When a neutral Sc vacancy defect (Vac_Sc) (site 2 of 2) in monoclinic scandium(III) sulfide [C2/c, #15] (cell size N_atoms = 30) is calculated with DFT (PBEsol) (remark: doubtful: the moment doesn't fit the electron count, so bands are partly filled on this k-mesh), the net spin moment of the cell is 2.438 μB and the largest spin moment on one atom is 0.319 μB.

We ran DFT (r2SCAN) on Sn substituting for Ga (site 3 of 3) in Mg2AgGa8 [Cmmm] (1 in 24) and found that its lattice constant a is 5.806 Å, its lattice constant b is 5.838 Å, its lattice constant c is 12.06 Å, its mean distance from the doped site to its 10 nearest neighbours is 2.994 Å and its change in volume per atom is 1.790 %.